DFT results

## Ba3SnS4 (Pmm2)
r2SCAN results
shear modulus (Hill average): 17.66 GPa
Young's modulus (Hill average): 46.09 GPa
Poisson's ratio (Hill average): 0.305
longitudinal speed of sound in a polycrystal: 3.797 km/s
transverse speed of sound in a polycrystal: 2.012 km/s

## monoclinic ordered Cd₀.₂Hg₀.₈Se₀.₄Te₀.₆ (C2/m), under 1.5 GPa pressure
PBEsol results
volume: 24.9 Å³ per atom